{"formula": "CuCdGaS3", "sg": "Cm", "case": "(010) surface, 5.7 Å film", "xc": "PET-OMat-S (machine-learned potential)", "surface formation energy [J/m^2]": 0.39}
{"formula": "KAuC2", "sg": "P4/mmm", "case": "(110) surface, 12.0 Å film", "xc": "TPSS", "remark": "doubtful: it includes the strain energy of another functional's geometry", "surface formation energy [J/m^2]": 0.11}
{"formula": "Na3LiPtO4", "sg": "Cm", "xc": "OFR2", "remark": "doubtful: a missing or small moment may come from starting with too little spin, or none", "density of states N(E) averaged over approximately EF ± 0.4 eV [states/eV per atom]": 0.747}
{"formula": "BaCoO8V2", "sg": "P-3", "case": "(10-10) surface plane, slab thickness = 8.9 Å", "xc": "DFT (LDA)", "remark": "doubtful", "valence band maximum below the vacuum level [eV]": 7.12}
{"formula": "MoReS6Ti", "case": "2D sheet", "xc": "DFT-HSE06", "work function Φ [eV]": 5.61}
{"formula": "CdSTe2Zn2", "sg": "I-4m2", "xc": "DFT-HSE06", "average volume per atom [A^3/atom]": 27.6}
{"formula": "In3Pt2", "sg": "P-3m1", "case": "(10-10) surface plane, slab thickness = 11.8 Å", "xc": "MS0", "density of states N(E) averaged over approximately EF ± 0.2 eV [states/eV per atom]": 0.356}
{"formula": "hafnium diselenide", "case": "2D sheet", "xc": "HISS", "valence band maximum below the vacuum level [eV]": 6.52}